Crystal & Space group & System & Functional & Result \\
\hline
Hf-Co-Cu compound Hf3Co2Cu & P4/mmm & - & PET-OMat-S (machine-learned potential) & polycrystalline shear modulus in the Voigt-Reuss-Hill approximation 41.76 GPa; Young's modulus (Voigt–Reuss–Hill average) 113.9 GPa; elastic constant C11 186.0 GPa; elastic constant C12 125.3 GPa; elastic constant C13 110.7 GPa; elastic constant C33 186.0 GPa \\
Mg2PdAu6 & C2/m & - & PET-OMat-S (machine-learned potential) & enthalpy of formation -0.41 eV per atom \\
W-Ta compound WTa6 & C2/m & - & PET-MAD-S 1.6 (machine-learned potential) & Debye temperature (elastic) 205.2 K \\
Ti-Ag-Al compound TiAgAl2 & P4mm & - & PBEsol & enthalpy of formation -0.13 eV per atom \\
Mg4Au2Zn & R-3m & neutral Mg vacancy (13-fold site), 28-atom cell & HISS & density of electronic states g(E) within roughly 0.4 eV on either side of the Fermi level 0.288 states/eV per atom \\
Mn-Fe compound Mn7Fe & Fm-3m & neutral V(Mn) center (next to 2 Fe and 10 Mn), 32-atom cell, Fe-rich & MACE-MPA-0 (machine-learned potential) & formation energy E_f 1.88 eV \\
Mg-Sc-Cu-Ga compound MgScCu2Ga2 & P-3m1 & neutral V(Mg) center, 36-atom cell, from the pure elements & PBEsol & formation energy E_f 2.04 eV \\
ordered Cd0.2Zn0.8Se0.2Te0.8 & R3m & - & PBEsol+D3(BJ) & calculated minimum direct band gap 0.286 eV \\
Zr-Pt-Zn compound ZrPt6Zn5 & C2/m & neutral V(Pt) center (next to 4 Pt, 7 Zn and 1 Zr), 36-atom cell, from the pure elements & PET-MAD-S 1.6 (machine-learned potential) & formation energy E_f 1.73 eV \\
barium lanthanum telluride (BaLaTe2) & P6_3/mmc & neutral V(Ba) center, 32-atom cell & r²SCAN & density of electronic states g(E) within roughly 0.4 eV on either side of the Fermi level 0.479 states/eV per atom \\
Cs3H2F & P-3m1 & neutral Cs(i) center, 24-atom cell, from the pure elements & PBEsol & formation energy E_f 2.59 eV \\
Y-Co-Pd compound Y4CoPd & C2/c & (001) facet, 5.1 Å film & HSE06 & calculated bandgap 0.00 eV \\
Zr-Au compound ZrAu2 & I4/mmm & - & PBEsol & volume 18.3 Å³ per atom \\
Mn-Pd-Au compound Mn2Pd3Au6 & C2/m & (100) facet, 8.6 Å film & optPBE-vdW & density of electronic states g(E) within roughly 0.2 eV on either side of the Fermi level 0.419 states/eV per atom; DOS spin polarization near EF -22.06 %; max. atomic spin moment ms 4.079 Bohr magnetons \\
ordered In0.4Al0.6P & C2 & Ge(In) center, 1 in 6 & HSE06 & calculated largest energy gap near the Fermi level 1.783 eV; calculated occupied-unoccupied gap 0.356 eV; M_tot per cell 1 Bohr magnetons; max. atomic spin moment ms 0.143 Bohr magnetons \\
VB2F8 & C2/m & O substituting for F (site 3 of 3), 12.5% O & r²SCAN & M_tot per cell 2 Bohr magnetons; max. atomic spin moment ms 1.923 Bohr magnetons \\
ordered Ga0.8Al0.2Sb & F222 & Si(Sb) center (site 3 of 3), 1 in 15 & r²SCAN & density of electronic states g(E) within roughly 0.4 eV on either side of the Fermi level 0.372 states/eV per atom \\
ordered Hf0.5Zr0.375Ti0.125 & Pmn2_1 & (010) facet, 12.6 Å film & SevenNet-l3i5 (machine-learned potential) & surface energy 1.25 J/m² \\
ditantalum silicide (Ta2Si) & I4/mcm & Nb(Si) center, 1 in 8 & MVS & density of electronic states g(E) within roughly 0.4 eV on either side of the Fermi level 0.635 states/eV per atom \\
osmium iron phosphide (OsFeP2) & Pmc2_1 & - & r²SCAN & Debye temperature (elastic) 505.5 K \\
MgLi2SiS4 & I-42m & - & PBEsol & enthalpy of formation -1.17 eV per atom \\
Ba2WInO6 & Fm-3m & - & PBEsol & density of electronic states g(E) within roughly 0.4 eV on either side of the Fermi level 0.572 states/eV per atom \\
CuCoCl3Br & P1 & - & HSE06 & net spin moment 0.67 μB/atom \\
potassium titanium fluoride (K2TiF5) & Immm & (100) facet, 4.0 Å film & r²SCAN & net spin moment 0.12 μB/atom \\